Computed values

Compound, System, Theory, Shortest bond from adsorbate Ir to surface Ir [Å], Longest Ir-C bond length within the adsorbate [Å], Longest C-C bond length within the adsorbate [Å]
Ir(MeCp) adsorbed on Ir(111) precovered with 3.7 N per nm², surface cell area 1.61 nm², rev-vdW-DF2, 2.69, 2.24, 1.49